DFT results

| compound | space group | theory | shear modulus G [GPa] | tensile modulus [GPa] | Poisson's ratio ν | ρ [g cm⁻³] | bulk modulus [GPa] | universal anisotropy factor AU | expt. |
|---|---|---|---|---|---|---|---|---|---|
| BaAuAs | P6₃/mmc | r²SCAN+rVV10 | 36.3 | 91.0 | 0.25 | 8.38 | 58.8 | 0.23 | - |
| CuNiS₂ | Cmc2₁ | r²SCAN | 23.2 | 64.0 | 0.38 | 4.73 | 87.7 | 5.8 | - |
| In₂SnO₅ | Cmcm | r²SCAN | 54.4 | 147 | 0.35 | 6.29 | 161 | 1.1 | - |
| BaPt₂ZnGa | I-4m2 | r²SCAN | 23.2 | 64.0 | 0.38 | 10.4 | 88.8 | 0.98 | - |
| Sm₂Rh₃Ge₅ | Ibam | r²SCAN | 50.7 | 135 | 0.33 | 8.95 | 132 | 0.61 | - |
| Sc₂RhAg | P4/mmm | r²SCAN | 27.2 | 75.4 | 0.39 | 6.84 | 109 | 1.7 | - |
| SrRh3Zn2 | P6/mmm | r²SCAN | 53.6 | 141 | 0.32 | 8.39 | 127 | 0.16 | - |
| C6H12K2MnN8O16 | P-1 | r²SCAN+U+rVV10 | 11.7 | 30.9 | 0.32 | 2.11 | 26.2 | 1.7 | - |
| Ir₂WGa | P4/mmm | r²SCAN | 137 | 355 | 0.30 | 18.5 | 289 | 0.47 | - |
| NbCo₃B₂ | P6/mmm | r²SCAN | 176 | 441 | 0.25 | 8.30 | 292 | 0.23 | - |
| SrNi₂V₂O₈ | I4₁cd | r²SCAN+U | 51.5 | 132 | 0.28 | 4.67 | 99.0 | 0.03 | - |
| Sc4Mg3Hf | P4/mmm | r²SCAN | 33.3 | 83.4 | 0.25 | 3.82 | 56.0 | 2.6 | - |
| CdI2-type cobaltous iodide | - | r²SCAN+U+rVV10 | 12.0 | 30.4 | 0.27 | 5.53 | 19.2 | 2.3 | density 5.68 g/cm³ (α) |
| La₃Zn₂Ge₂ | Immm | r²SCAN | 41.0 | 102 | 0.24 | 6.44 | 64.7 | 0.18 | - |
| Mg₂ZnIn₃ | Cm | r²SCAN | 11.3 | 31.4 | 0.38 | 5.69 | 44.1 | 1.4 | - |
| Ti₄NiIr | P4/mmm | r²SCAN | 81.3 | 210 | 0.29 | 8.23 | 170 | 0.29 | - |